free pair of neutral potassium and indium atoms, pair energy minus the sum of the isolated-atom energies, lowest state found | scalar-relativistic CCSD(T) (remark: not checked against measurements) | energy relative to the separated atoms at R = 2.2 Å 2.408 eV | energy relative to the separated atoms at R = 2.4 Å 1.176 eV | energy relative to the separated atoms at R = 2.6 Å 0.517 eV | energy relative to the separated atoms at R = 2.8 Å 0.033 eV | energy relative to the separated atoms at R = 3 Å -0.264 eV
free pair of neutral calcium and lead atoms, pair energy minus the sum of the isolated-atom energies, lowest state found | scalar-relativistic LDA (remark: not checked against measurements; lacks spin-orbit coupling, which matters here) | energy relative to the separated atoms at R = 1.6 Å 18.70 eV | energy relative to the separated atoms at R = 1.8 Å 8.441 eV | energy relative to the separated atoms at R = 2 Å 3.607 eV | energy relative to the separated atoms at R = 2.2 Å 0.997 eV | energy relative to the separated atoms at R = 2.4 Å -0.590 eV | energy relative to the separated atoms at R = 2.6 Å -1.421 eV
free pair of neutral bromine and krypton atoms, pair energy minus the sum of the isolated-atom energies, lowest state found | scalar-relativistic ωB97M-V (remark: not checked against measurements) | energy relative to the separated atoms at R = 0.3 Å 8097.5 eV | energy relative to the separated atoms at R = 0.35 Å 5474.1 eV | energy relative to the separated atoms at R = 0.4 Å 3808.8 eV | energy relative to the separated atoms at R = 0.45 Å 2721.1 eV | energy relative to the separated atoms at R = 0.5 Å 2015.2 eV | energy relative to the separated atoms at R = 0.6 Å 1124.0 eV
free pair of neutral chromium and palladium atoms, pair energy minus the sum of the isolated-atom energies, lowest state found | scalar-relativistic LDA (remark: not checked against measurements) | energy relative to the separated atoms at R = 2 Å -2.162 eV | energy relative to the separated atoms at R = 2.2 Å -2.375 eV
free pair of neutral cadmium and barium atoms, pair energy minus the sum of the isolated-atom energies, lowest state found | scalar-relativistic r2SCAN (remark: not checked against measurements) | energy relative to the separated atoms at R = 1.4 Å 56.97 eV | energy relative to the separated atoms at R = 1.5 Å 39.58 eV | energy relative to the separated atoms at R = 1.6 Å 27.80 eV | energy relative to the separated atoms at R = 1.8 Å 14.06 eV | energy relative to the separated atoms at R = 2 Å 7.315 eV | energy relative to the separated atoms at R = 2.2 Å 3.870 eV
free pair of neutral yttrium and technetium atoms, pair energy minus the sum of the isolated-atom energies, lowest state found | scalar-relativistic r2SCAN (remark: not checked against measurements; r2SCAN's free Tc atom has a configuration that isn't the lowest in CCSD(T)) | energy relative to the separated atoms at R = 1.6 Å 5.275 eV | energy relative to the separated atoms at R = 1.8 Å -0.748 eV | energy relative to the separated atoms at R = 2 Å -2.465 eV
free pair of neutral lithium and iodine atoms, pair energy minus the sum of the isolated-atom energies, lowest state found | scalar-relativistic Hartree-Fock (remark: not checked against measurements) | energy relative to the separated atoms at R = 1.4 Å 9.041 eV | energy relative to the separated atoms at R = 1.5 Å 5.522 eV | energy relative to the separated atoms at R = 1.6 Å 2.913 eV | energy relative to the separated atoms at R = 1.8 Å -0.349 eV | energy relative to the separated atoms at R = 2 Å -1.950 eV
an isolated pair of neutral P and K atoms, lowest electronic state found, relative to the separate atoms | scalar-relativistic r2SCAN (remark: not checked against measurements) | energy relative to the separated atoms at R = 1 Å 82.75 eV | energy relative to the separated atoms at R = 1.1 Å 53.19 eV | energy relative to the separated atoms at R = 1.2 Å 34.32 eV | energy relative to the separated atoms at R = 1.3 Å 22.40 eV | energy relative to the separated atoms at R = 1.4 Å 14.84 eV | energy relative to the separated atoms at R = 1.5 Å 10.01 eV